trigonal Hf₃PtSe₈ in P3̄m1, No. 164, +1.6% biaxial strain in (0001), no Poisson relaxation
functional: r2SCAN+D3(BJ)
softest optical mode frequency at q = 0 (negative if unstable): 14.03 cm^-1

monoclinic K₂CdPbO₄ in P2/m, No. 10
functional: DFT-HSE06
softest optical mode frequency at q = 0 (negative if unstable): 79.33 cm^-1

triclinic Zn₃CdO₂SeS in P1, No. 1
functional: r2SCAN+D3(BJ)-ATM
remark: doubtful: it includes the strain energy of another functional's geometry
mixing enthalpy with respect to C2 Zn₃CdO₂S₂ and C2 Zn₃CdO₂Se₂: 4.032 meV per atom

orthorhombic TiNbRu₃Ag in Amm2, No. 38
functional: MACE-MPA-0 (machine-learned potential)
polycrystalline shear modulus in the Voigt-Reuss-Hill approximation: 84.37 GPa
VRH-averaged elastic modulus E: 223.2 GPa
Poisson's ratio (Voigt–Reuss–Hill average): 0.323
polycrystalline P-wave velocity: 5.694 km s⁻¹
polycrystalline transverse sound velocity: 2.912 km s⁻¹
θ_D from the mean sound velocity: 390.8 K

tetragonal W₂SiP in P4mm, No. 99
functional: PET-OMAD-S (machine-learned potential)
volume per atom: 13.8 Å3/atom

K2TeBr3Cl3 in Cm
functional: HSE12
volume per atom: 33.6 Å3/atom

TiAu2In in Fm-3m
functional: DFT-PBEsol
average band velocity magnitude at E_F: 3.863 10⁵ m/s
polycrystalline shear modulus in the Voigt-Reuss-Hill approximation: 24.79 GPa
VRH-averaged elastic modulus E: 70.34 GPa
C11: 148.2 GPa
C12: 142.4 GPa
C44: 69.35 GPa

tetragonal HfZrN₂O in I4mm, No. 107, under 3 GPa
functional: DFT-PBEsol
volume per atom: 17.0 Å3/atom

tetragonal SrCd₂Sn₂ in I4/mmm, No. 139, constrained to the SrCd₂Ge₂ lattice
functional: WC
DOS within ~0.2 eV of E_F: 0.395 states/eV per atom

rhombohedral CdCrF₆ in R3̄, No. 148, constrained to the ZnCrF₆ lattice
functional: DFT-PBEsol
DOS within ~0.2 eV of E_F: 0.838 states/eV per atom
degree of spin polarisation around E_F: 100 %
highest spin moment of any atom: 1.694 μB

monoclinic Co₂SbAsS₂ in P2₁, No. 4, uniaxial strain ε = +3% along [001]
functional: DFT-r2SCAN
volume per atom: 15.8 Å3/atom

tetragonal ZnHg₄Se₂Te₃ in I4̄m2, No. 119
functional: DFT-r2SCAN
ΔE_f: -0.28 eV atom⁻¹

tetragonal SrLaCo₂N₂ in P4̄m2, No. 115
functional: DFT-r2SCAN
remark: doubtful: a missing or small moment may come from starting with too little spin, or none
DOS within ~0.2 eV of E_F: 0.471 states/eV per atom

trigonal NiSe₂ in P3̄m1, No. 164
functional: SG4
DOS within ~0.2 eV of E_F: 0.483 states/eV per atom
average band velocity magnitude at E_F: 4.994 10⁵ m/s

rhombohedral In₃O₂ in R3̄m, No. 166
functional: DFT-HSE06
softest optical mode frequency at q = 0 (negative if unstable): -80.09 cm^-1

orthorhombic MnFeInGa in Pmmm, No. 47
functional: SevenNet-l3i5 (machine-learned potential)
remark: doubtful: it relaxed to a cell whose proportions differ from the given one's by over 8%
volume per atom: 15.2 Å3/atom

CdHgZn2Se4 in P3m1
functional: DFT-r2SCAN
ΔE_f: -0.64 eV atom⁻¹

tetragonal CSi₉ in I4̄, No. 82
functional: DFT-PBEsol
ΔE_f: 0.05 eV atom⁻¹

cubic Fr₂AgGaF₆ in Fm3̄m, No. 225, +0.75% (111) biaxial strain
functional: DFT-HSE06
remark: without LO-TO splitting
highest-frequency Γ mode without LO–TO splitting: 495 cm^-1

trigonal CaZrTeO₆ in P312, No. 149
functional: DFT-PBEsol
directionally averaged long-wavelength refractive index: 1.972
refractive index difference n_e − n_o: -0.287

monoclinic RbVOCl₄ in C2, No. 5
functional: PET-OMat-S (machine-learned potential)
remark: doubtful: it relaxed to a cell whose proportions differ from the given one's by over 8%
polycrystalline shear modulus in the Voigt-Reuss-Hill approximation: 2.81 GPa
VRH-averaged elastic modulus E: 7.01 GPa
max. Γ phonon freq. (computed cell): 1000 cm^-1
Poisson's ratio (Voigt–Reuss–Hill average): 0.246
polycrystalline P-wave velocity: 1.888 km s⁻¹
polycrystalline transverse sound velocity: 1.095 km s⁻¹

orthorhombic KCN in Pmmn, No. 59
functional: DFT-PBEsol
ΔE_f: -0.24 eV atom⁻¹
experimental value: KCN (Fm-3m): formation enthalpy = -113 kJ/mol (298 K)

hexagonal LaRu in P6₃/mmc, No. 194
functional: MACE-MPA-0 (machine-learned potential)
polycrystalline shear modulus in the Voigt-Reuss-Hill approximation: 16.78 GPa
VRH-averaged elastic modulus E: 47.02 GPa
C11: 84.11 GPa
C12: 59.57 GPa
C13: 80.49 GPa
C33: 178.0 GPa

orthorhombic HfNbFe in Imma, No. 74, constrained to the TaNbFe lattice
functional: DFT-r2SCAN
DOS within ~0.2 eV of E_F: 0.740 states/eV per atom